First-principles data

According to DFT-PBEsol, a (100)-oriented In3Ru surface (Pnma, no. 62) (3.6 Å film) (remark: doubtful) has a N(E) within ~0.2 eV of E_F of 0.453 states/eV per atom.
At the TM level, the (11-20) surface of BaGa2Ge2 (P-3m1) (10.8 Å film) (remark: doubtful: it includes the strain energy of another functional's geometry) shows a surface formation energy of 0.58 J m-2.
At the DFT-HSE06 level, a (010)-oriented CuAuSr2 surface (P2_1/m, no. 11) (6.7 Å film) (remark: doubtful: it includes the strain energy of another functional's geometry) shows a surface formation energy of 0.57 J m-2.
According to DFT-HSE06, a (010)-oriented Pb3S2Se surface (P2_1/m, no. 11) (4.2 Å film) (remark: doubtful: it includes the strain energy of another functional's geometry) has a surface formation energy of 0.17 J m-2.
At the DFT-r2SCAN level, a (11-20)-oriented AuLaAs surface (P3m1, no. 156) (11.0 Å film) shows a N(E) within ~0.2 eV of E_F of 0.237 states/eV per atom.
At the DFT-r2SCAN level, NiCo2Ta (I-4m2, no. 119) shows a N(E) within ~0.2 eV of E_F of 0.508 states/eV per atom, an average v_F of 3.731 10⁵ m/s, a spin polarisation near the Fermi level of -34.58 % and a largest atomic spin magnetic moment of 1.398 μ_B.
At the r²SCAN+SOC level, a (110)-oriented InZnPt surface (F-43m, no. 216) (6.5 Å film) shows a N(E) within ~0.2 eV of E_F of 0.463 states/eV per atom.
At the DFT-PBEsol level, a (100)-oriented Y5SbBi4 surface (I4/m, no. 87) (9.8 Å film) shows a workfunction of 4.05 eV.
At the DFT-PBEsol level, a (10-10)-oriented Pt7Rh2 surface (P-31m, no. 162) (4.1 Å film) shows a surface formation energy of 2.50 J m-2.
At the r²SCAN+rVV10 level, a (100)-oriented AuPdSrAs2 surface (P4/nmm, no. 129) (8.9 Å film) shows a computed VBM–CBM gap of 0.00 eV.
According to DFT-PBEsol, a neutral Zn-on-Ir antisite (next to 4 Cu and 8 Ir) in ZnCuIr2 (P4mm, no. 99) (32-atom cell, from the pure elements) has an E_f of -0.32 eV.
According to DFT-PBEsol, Pd2CaGeP (Fmm2, no. 42) has a volume of 17.4 Å3/atom.
At the DFT-r2SCAN level, a (001)-oriented protactinium tetrachloride surface (I4_1/amd, no. 141) (5.6 Å film) (remark: doubtful: it includes the strain energy of another functional's geometry) shows a surface formation energy of 0.17 J m-2.
At the rVV10 level, a neutral S interstitial in Nb2NiS6 (C2/m, no. 12) (27-atom cell, from the pure elements) shows an E_f of 1.02 eV.
According to PET-OMat-S (machine-learned potential), a (0001)-oriented Nb3C2 surface (R-3c, no. 167) (10.0 Å film) has a surface formation energy of 2.97 J m-2.
At the PET-MAD-S 1.6 (machine-learned potential) level, a P dopant on a Se site (site 1 of 2) in Pt2TiS2Se4 (P-3m1, no. 164) (1 in 16) (remark: doubtful: it includes the strain energy of another functional's geometry) shows a substitution energy E_sub of 0.83 eV.